DFT results

Within r2SCAN, the Tm-Ni-In compound TmNi4In (F-43m) is found to have a Tm-5d N(EF) per eV per Tm atom of 0.25, a Ni-3d N(EF) per eV per Ni atom of 0.81, an In-5s N(EF) per eV per In atom of 0.061 and an In-5p N(EF) per eV per In atom of 0.38. Within r²SCAN+U, magnesium cobalt aluminum oxide (Mg14CoAlO16) (Pmmm) is found to have an average volume per atom of 9 Å³/atom.